Simulation summary

At the HSE06+D3(BJ) level, ZrHfSe2Te2 in P2/m (on the lattice of ZrTiSe2Te2) (remark: without LO-TO splitting) shows a highest phonon wavenumber at q = 0 (without LO–TO splitting) of 261 cm⁻¹. At the HSE level, ordered Ba<sub>0.5</sub>Sr<sub>0.5</sub>NbO<sub>3</sub> in #225 (remark: without LO-TO splitting) shows a highest phonon wavenumber at q = 0 (without LO–TO splitting) of 726 cm⁻¹. According to GGA-PBEsol, AgTaCl<sub>6</sub> in #148 (at 1 GPa) (remark: without LO-TO splitting) has a highest phonon wavenumber at q = 0 (without LO–TO splitting) of 378 cm⁻¹. At the MACE-MPA-0 (machine-learned potential) level, Sc3ZnAl2 in P4/mmm (+1.5% biaxial strain in the (110) plane) (remark: without LO-TO splitting) shows a highest phonon wavenumber at q = 0 (without LO–TO splitting) of 268 cm⁻¹.